Calculated properties

PBEsol on r²SCAN geometries predicts that the model's 44 Mo atoms bonded to 14 Mo in the electrode in a stack of monoclinic HfO2(010) between Mo(110) electrodes (remark: atoms' shifts narrowly missed their lab check; one small model of the interface) has a mean initial-state Mo 3d binding-energy shift (relative to the mean line inside the electrode) of -0.02 eV, a lowest initial-state Mo 3d binding-energy shift (relative to the mean line inside the electrode) of -0.09 eV and a highest initial-state Mo 3d binding-energy shift (relative to the mean line inside the electrode) of 0.03 eV.